DFT results

lanthanum palladium telluride (LaPdTe) in P-6m2, #187 by rev-vdW-DF2 => density of states within about 0.2 eV of the Fermi level 0.795 states/eV per atom, mean Fermi velocity 3.407 10⁵ m/s, shear modulus (Hill average) 35.77 GPa, Young's modulus (Hill average) 93.45 GPa, elastic constant C11 144.8 GPa, elastic constant C12 83.52 GPa